Computed values

[GGA-PBEsol] CuInSn, (101)-oriented film, thickness ≈ 11 Å, indexed as {111} in the underlying cubic cell: vacuum work function = 4.22 eV
[HSE] Sc2InN3 in I4/mmm (remark: doubtful: two programs disagree under PBEsol): hole conductivity effective mass (directional harmonic mean) = 0.462 m0